DFT results

We ran DFT-HSE06 on La at the Hf position in monoclinic HfO<sub>2</sub> (P2<sub>1</sub>/c) (total magnetization (μB): 3 for q = +2, 2 for q = +1) (remark: the same atoms are lower as another defect; such energies were too low in their lab check) and found that its vertical emission energy if radiative (electron capture at charge +2) is 4.23 eV.
When a Ta substitutional in diamond cubic Si (Fd-3m) (total magnetization (μB): 1 for q = 0, 2 for q = -1) is calculated with DFT-HSE06 (remark: such energies were too low in their lab check), the vertical emission energy if radiative (electron capture at charge 0) is 0.31 eV, the vertical photoionization energy (electron release from charge -1) is 0.38 eV, the vertical emission energy if radiative (hole capture at charge -1) is 0.76 eV and the vertical photoionization energy (hole release from charge 0) is 0.82 eV.
We ran DD-r2SCAN on a Si antisite on the N site in beta-Si<sub>3</sub>N<sub>4</sub> (P6<sub>3</sub>/m) (N site with Si coordination number 3 and average bond distance 1.73 Å, supercell moment 1 μB for charge +2, 0 μB for charge +1) (remark: such values missed their lab check) and found that its vertical emission energy if radiative (electron capture at charge +2) is 5.25 eV and its vertical photoionization energy (hole release from charge +2) is 1.70 eV.
When Ni on Si's site in 4H-SiC (P63mc) (on the hexagonal site of Si, net spin 2 μB at charge 0 and 3 μB at charge -1) is calculated with HISS (remark: such values missed their lab check), the vertical emission energy if radiative (electron capture at charge 0) is 2.41 eV, the vertical photoionization energy (electron release from charge -1) is 2.99 eV, the vertical emission energy if radiative (hole capture at charge -1) is 0.69 eV and the vertical photoionization energy (hole release from charge 0) is 1.27 eV.
We ran HISS on Au on Ga's site in wurtzite GaN (P63mc) (net spin 2 μB at charge 0 and 1 μB at charge -1) (remark: such values missed their lab check) and found that its vertical emission energy if radiative (electron capture at charge 0) is 1.77 eV, its vertical photoionization energy (electron release from charge -1) is 2.74 eV, its vertical emission energy if radiative (hole capture at charge -1) is 1.32 eV and its vertical photoionization energy (hole release from charge 0) is 2.29 eV.